Calculated properties

r²SCAN run on B2 ScIr (No. 221) finished: mean on site force constant (Sc) = 169 N/m, mean on site force constant (Ir) = 167 N/m